Simulation summary

rhombohedral Sr3Ta2O8 in R-3m
functional: SevenNet-0 (machine-learned potential)
lowest ω_opt(Γ) (< 0 if imaginary): -102.0 cm^-1

orthorhombic Mn5Ru in Amm2
functional: SevenNet-0 (machine-learned potential)
lowest ω_opt(Γ) (< 0 if imaginary): 76.32 cm^-1